SiH2 on an otherwise clean Ru(0001) surface, molecular adsorbate, areal density 0.99 nm⁻² | RPBE (remark: partly dissociated, with a bond stretched by over 18%; at best metastable, as a reacted form is lower in r2SCAN+rVV10) | d_min(Si_ads-Ru_surf) 2.39 Å
SiH3CH3 adsorbed on Ru/Si-terminated CsCl-type RuSi(110) | rev-vdW-DF2 | d_min(Si–Ru), adsorbate Si to surface Ru 2.48 Å | d_min(H–Ru), adsorbate H to surface Ru 1.68 Å | d(C–H) in the adsorbate 1.10 Å | d(C–Si) in the adsorbate 1.88 Å | longest silicon-hydrogen bond length in the adsorbate 1.81 Å